Simulation summary

| Crystal | Space group | Method | Density of states within about 0.2 eV of the Fermi energy [states/eV per atom] |
|---|---|---|---|
| hexagonal IrPb | P6/mmm | MS2 | 0.355 |